DFT results

Crystal & System & Functional & Remark & Principal component of A(¹⁹⁵Pt) with the smallest absolute value [MHz] & Principal component of A(¹⁹⁵Pt) with the middle absolute value [MHz] & Platinum-195 hyperfine interaction principal value of largest magnitude [MHz] & ¹⁹⁵Pt isotropic hyperfine constant from core spin polarization [MHz] \\
\hline
beta-gallia & Pt at the Ga position (PtGa), charge 0, spin 1/2, on the Ga site with 6 O at a mean 2.00 Å, about C1 symmetry, nucleus: Pt with 6 O at 2.01 to 2.29 Å, part of the defect and with the most spin & HSE06 & transition-metal guests' couplings missed their lab check; much of the isotropic part may be the PAW potential's error; the orbital term is left out, and may be large & -137 & -236 & 560 & -1309 \\